Simulation summary

r²SCAN + spin-orbit coupling run on Nb₄BaO₆ (P4/mmm), DFT-r2SCAN optimised crystal structure finished: ballistic conductance per area (across the (001) plane) = 0.250 ×10¹⁵ S/m², ballistic conductance per area (across the (100) plane) = 0.319 ×10¹⁵ S/m², ballistic conductance per area (across the (110) plane) = 0.276 ×10¹⁵ S/m², ballistic conductance per area (across the (101) plane) = 0.323 ×10¹⁵ S/m², ballistic conductance per area (across the (111) plane) = 0.296 ×10¹⁵ S/m²
DFT-HSE06 run on Al₄La (I4/mmm), DFT-r2SCAN optimised crystal structure finished: ballistic conductance per area (across the (001) plane) = 0.646 ×10¹⁵ S/m², ballistic conductance per area (across the (100) plane) = 0.518 ×10¹⁵ S/m², ballistic conductance per area (across the (110) plane) = 0.524 ×10¹⁵ S/m², ballistic conductance per area (across the (101) plane) = 0.531 ×10¹⁵ S/m², ballistic conductance per area (across the (111) plane) = 0.530 ×10¹⁵ S/m²